First-principles data

α-OPb; SevenNet-0 (machine-learned potential) (remark: doubtful: it includes the strain energy of another functional's geometry); formation energy -1.14 eV per atom [measured: formation enthalpy -219.2 kJ/mol (litharge, tetragonal, B10 type, 298 K)]
L12 AlPt3, +0.8% (110) biaxial strain; MEAM (force field); volume 14.6 Å³ per atom
O3RuSr [I4/mcm, tetragonal], P = 3 GPa; r²SCAN; net magnetic moment 0.40 μB per atom [measured: O3RuSr (orthorhombic) at ambient pressure: saturation moment per atom 0.28 μB (low temperature)]
AgAuBaGe2 [I-4m2, tetragonal]; HSE06; computed band gap 0.00 eV
C12H12P2S2 [P-1, triclinic], P = 3 GPa; rVV10; computed band gap 1.41 eV
Ca3InNi8 [R3m, rhombohedral], P = 5 GPa; PET-OMat-S (machine-learned potential); volume 14.3 Å³ per atom
PbSiTa4V6 [P-3m1, trigonal]; LDA; computed band gap 0.00 eV
Ta2CrAg [P4/mmm]; r²SCAN; density 13.31 g/cm³; mean distance to the nearest neighbour 2.703 Å; lattice constant a 3.095 Å; lattice constant c 6.795 Å; mean distance from the Ta site to its 13 nearest neighbours 2.885 Å
Fe3CoPt2Ni2 [Pmmm], -0.75% uniaxial strain along [100]; PBEsol; density of states within about 0.2 eV of the Fermi level 0.781 states/eV per atom; spin polarisation near the Fermi level -40.87 %; largest spin moment on one atom 2.790 μB; energy relative to the unstrained cell 0.448 meV/atom; uniaxial stress, positive in tension -1.403 GPa
ZrPt7 [I4/mmm]; MACE-MPA-0 (machine-learned potential); shear modulus (Hill average) 76.20 GPa; Young's modulus (Hill average) 205.8 GPa; elastic constant C11 305.6 GPa; elastic constant C12 201.2 GPa; elastic constant C13 187.9 GPa; elastic constant C33 301.4 GPa
Br5Cs2Li2Na [C2/m, monoclinic]; PBEsol; lattice constant a 15.51 Å; lattice constant b 4.424 Å; lattice constant c 10.25 Å; density 3.689 g/cm³; mean distance to the nearest neighbour 2.778 Å
MnPtSi2 [P2_1, monoclinic]; MACE-MPA-0 (machine-learned potential); lowest optical phonon at the zone centre (negative if imaginary) 54.67 cm⁻¹
AlInO3 [R3c, rhombohedral]; r²SCAN; lowest optical phonon at the zone centre (negative if imaginary) 150.9 cm⁻¹; mean electronic relative permittivity 3.845; long-wavelength refractive index (mean over directions) 1.961
Sr2Al3GaSe8 [Pm], on the lattice of Ba2Al3GaSe8; vdW-DF-C09; hole mass (harmonic mean over directions) 0.732 m_e
MgSc2S4 [R-3m]; HSE06+D3; bulk modulus 31 GPa
F2I4PbRb2 [I4/mmm, tetragonal], lattice fixed to that of Cs2PbF2I4; r²SCAN; mean electron effective mass 0.45 electron masses